compound, system, theory, remark, orders of magnitude by which uptake on W(110) is faster than on Si3N4 at 150 °C, orders of magnitude by which uptake on W(110) is faster than on Si3N4 at 250 °C, orders of magnitude by which uptake on W(110) is faster than on Si3N4 at 350 °C
bare W(110) versus amorphous Si3N4 with 4.3 NH2 and 4.3 NH per nm², "initial uptake of tetraisopropoxohafnium after the inhibitor acetic acid (100 Pa; a full layer wherever it stays), precursor at 10 Pa", transition-state theory on optB88-vdW//r2SCAN+rVV10 (no better than guessing on published processes), "r2SCAN+rVV10 missed its lab check on sticking probabilities; first steps on ideal surfaces, not a film's selectivity; one patch of a glass that a learned potential made; the slab has a lower form; this approach missed its lab check on selectivity; uptake on W(110) is rough", -35.0, -28.3, -23.7